[GFN1-xTB (tight binding)] Ga4PAs2Sb (Amm2), -2% uniaxial strain along [010]: energy relative to the unstrained cell = 2.601 meV/atom, uniaxial stress, positive in tension = -1.703 GPa
[EAM (force field)] hcp Ag (P63/mmc), starting from hexagonal close packing: shear modulus (Hill average) = 30.08 GPa, Young's modulus (Hill average) = 82.36 GPa, energy relative to the fcc structure = 0.93 meV/atom, Poisson's ratio (Hill average) = 0.369, longitudinal speed of sound in a polycrystal = 3.733 km/s, transverse speed of sound in a polycrystal = 1.700 km/s [measured: Ag (Fm-3m): Young's modulus 75.8 GPa (298 K), transverse speed of sound 1660 m/s; Ag (cubic, Fm-3m): longitudinal speed of sound 3.77 km/s (0 K); Ag (fcc, Fm-3m): shear modulus 30.3 GPa; Ag (phase not stated): Poisson's ratio 0.37 (drawn, annealed)]
[PBE] hexagonal CsCdBr3 (remark: without LO-TO splitting): top optical phonon = 168 cm⁻¹
[PW91] Cr1 F12 K4 Pt1 (R-3m) (remark: doubtful: it includes the strain energy of another functional's geometry): energy of formation = -2.48 eV per atom